1. MgBe7Te8 [#5], gap: HSE06, wavelength: 635, thickness: 500: r²SCAN with spin-orbit coupling, by independent particles and with the shift to HSE06's gap spread in the absorption edge across light polarizations with SOC 0.03 eV, α at 635 nm with spin–orbit interaction 0 per μm, maximum theoretical photovoltaic efficiency of a 500 nm thick absorber layer including spin-orbit coupling 1.1 %, ion-clamped dielectric constant (independent-particle approximation, SOC included) 6.64
2. ZnGa4Se5 [#164], gap: HSE06, wavelength: 589, thickness: 500: r²SCAN with spin-orbit coupling, by independent particles and with the shift to HSE06's gap spread in the absorption edge across light polarizations with SOC 1.08 eV, maximum theoretical photovoltaic efficiency of a 500 nm thick absorber layer including spin-orbit coupling 20.1 %, ion-clamped dielectric constant (independent-particle approximation, SOC included) 6.71
3. Ca2Bi2O7 [#74], gap: HSE06, wavelength: 430, thickness: 400: r²SCAN with spin-orbit coupling, by independent particles and with the shift to HSE06's gap spread in the absorption edge across light polarizations with SOC 0.23 eV, α at 430 nm with spin–orbit interaction 5.54 per μm, maximum theoretical photovoltaic efficiency of a 400 nm thick absorber layer including spin-orbit coupling 15.8 %, ion-clamped dielectric constant (independent-particle approximation, SOC included) 4.57